Simulation summary

RaBiO3 (R-3, no. 148) was studied in r2SCAN meta-GGA, where its net magnetic moment equals 0.00 μB per atom.
Within r2SCAN meta-GGA, FeCo2Pd2 (I4/mmm, no. 139) is found to have a net magnetic moment of 1.54 μB per atom.
BaNi2Al (Cmme, no. 67) was studied in r2SCAN meta-GGA (remark: the magnetic order is undecided), where its net magnetic moment equals 0.01 μB per atom.
Within r2SCAN+rVV10, CoMn2S3 (Pmmn) is found to have a net magnetic moment of 0.00 μB per atom.